Ti2NbTa2C5 [C2/m]; DFT (PBE); electronic DOS in a window of about ±0.4 eV centered on the Fermi energy: 0.319 states/eV per atom